Simulation summary

HSE06 with spin–orbit coupling predicts that the junction between InGaAs (56.25% In) and InAlP (75% In), strained to InP (001) has an electron barrier from the first layer into the second layer of 0.654 eV, a hole barrier from the first layer into the second layer of 0.504 eV, a theoretical band gap of the first layer of 0.601 eV and a theoretical band gap of the second layer of 1.76 eV. r2SCAN+rVV10 gives the gold(111)/scandium disilicate (111) interface (remark: this method failed a lab check: a work of adhesion's change between two substrates) a W_sep of 0.590 J/m², an interfacial work of adhesion (bounded above by 2γ of the metal) of 0.595 J/m² and a contact angle of 121 °. HSE06 with spin–orbit coupling predicts that the junction between AlAsP (31.25% P) and AlGaAs (81.25% Al), strained to GaAs (001) has an electron barrier from the first layer into the second layer of 0.255 eV, a hole barrier from the first layer into the second layer of -0.217 eV, a theoretical band gap of the first layer of 1.93 eV and a theoretical band gap of the second layer of 1.97 eV. r2SCAN+rVV10 gives the AgMg(110)/tetragonal zirconia-type hafnium oxide (001) interface (remark: this method failed a lab check: a work of adhesion's change between two substrates) a W_sep of 0.980 J/m², an interfacial work of adhesion (bounded above by 2γ of the metal) of 0.984 J/m² and a contact angle of 95.6 °. r2SCAN+rVV10 with HSE06 band edges gives P6_3/mmc chromium aluminum carbide (0001) deposited on R3m indium monoselenide (0001) (remark: this method failed a lab check: a barrier's change between two metals on one substrate) an Ec − EF at the interface of 0.730 eV and an EF − Ev at the interface of 0.394 eV. r2SCAN+rVV10 predicts that P2_1/m zirconium trisulfide (001) on a Pm-3m barium stannate (110) substrate has a W_sep of 0.335 J/m², a minimum interfacial distance of 2.73 Å and an interface dipole of -0.135 eV. HSE06 with r2SCAN's spin-orbit shift gives In2Se3-down on phosphorene a theoretical band gap of the bottom layer of 1.55 eV and a theoretical band gap of the top layer of 1.50 eV. r2SCAN+rVV10 with HSE06 band edges gives Fm-3m calcium fluoride (110) on a P-4m2 CdZnTe2(100) [zincblende (110)] substrate a hole barrier from the film into the substrate of -4.72 eV and an electron barrier from the substrate into the film of 3.25 eV. DFT (r2SCAN) gives scheelite calcium tungstate an E_form of -2.88 eV per atom. As measured, CaWO4 (I41/a) has a formation enthalpy of -2.837 eV/atom (298 K). a dielectric-dependent hybrid with spin–orbit coupling gives the junction between β-Al0.25In0.5Ga1.25O3 and β-(In0.125Ga0.875)2O3, strained to β-Al0.25In0.5Ga1.25O3 (−201) an electron barrier from the first layer into the second layer of -0.136 eV, a theoretical band gap of the first layer of 4.55 eV and a theoretical band gap of the second layer of 4.60 eV. r2SCAN+rVV10 with HSE06 band edges gives C2/m CuAl(001) deposited on R-3m RbLaO2(0001) (remark: this method failed a lab check: a barrier's change between two metals on one substrate) an Ec − EF at the interface of 4.05 eV and an EF − Ev at the interface of 0.700 eV. r2SCAN+rVV10 gives P4/nmm thorium oxyselenide (001) on a F-43m indium phosphide (110) substrate a W_sep of 0.630 J/m², a minimum interfacial distance of 2.73 Å and an interface dipole of 0.0906 eV. r2SCAN+rVV10 with HSE06 band edges predicts that Fm-3m thorium(110) deposited on F-43m indium arsenide (110) (remark: this method failed a lab check: a barrier's change between two metals on one substrate) has an Ec − EF at the interface of -0.277 eV and an EF − Ev at the interface of 0.567 eV. r2SCAN+rVV10 gives Fm-3m lithium iodide (110) on a R-3c alumina(0001) substrate, coincidence cell 2 a W_sep of 1.00 J/m², a minimum interfacial distance of 1.89 Å and an interface dipole of 1.16 eV. r2SCAN+rVV10 gives R-3c Ti2O3(11-20) on P-421m AgYTe2(101) a minimum interfacial distance of 2.14 Å and an interface dipole of -0.595 eV. r2SCAN+rVV10 predicts that Pnma gadolinium scandate (001) on a Fm-3m potassium bromide (110) substrate has a W_sep of 0.560 J/m², a minimum interfacial distance of 2.64 Å and an interface dipole of 0.940 eV. r2SCAN+rVV10 gives Fm-3m gold(100) on an I4/mmm potassium uranate (001) substrate (remark: this method failed a lab check: work of separation) a W_sep of 0.435 J/m². r2SCAN with HSE06 band edges predicts that cadmium on beryllium telluride (001) (remark: this method failed a lab check: a barrier's change between two contacts on one III–V crystal; this method failed a lab check: a barrier's change between two nitrides or other such compounds on Si or Ge) has an Ec − EF at the interface of 1.95 eV and an EF − Ev at the interface of 0.460 eV. r2SCAN+rVV10 predicts that R-3m B13C2(01-12) on F-43m ZnS(110) (remark: this method failed a lab check: work of separation) has a W_sep of 1.93 J/m². HSE06 with spin–orbit coupling gives GaN/In0.125Al0.4375Ga0.4375N on GaN(0001) an electron barrier from the first layer into the second layer of 0.113 eV, a theoretical band gap of the first layer of 3.22 eV and a theoretical band gap of the second layer of 3.55 eV. r2SCAN+rVV10 gives R-3m TlErS2(0001) on a P6_3/mmc molybdenum diselenide (0001) substrate a W_sep of 0.203 J/m², a minimum interfacial distance of 3.59 Å and an interface dipole of -0.0863 eV. r2SCAN+rVV10 gives Fm-3m Ni(111) on P63/mmc Ti2AlC(0001) a W_sep of 5.41 J/m² and a minimum interfacial distance of 2.37 Å. r2SCAN+rVV10 with HSE06 band edges predicts that Fdd2 Ba3P4(010) on a P2_1/c lanthanum oxyorthosilicate (10-1) substrate has a hole barrier from the film into the substrate of 3.19 eV and an electron barrier from the substrate into the film of -1.98 eV. r2SCAN+rVV10 predicts that R-3m SrZrN2(10-14) on a Fm-3m cesium hexachloroplatinate (110) substrate has a W_sep of 0.766 J/m², a minimum interfacial distance of 2.82 Å and an interface dipole of -2.68 eV.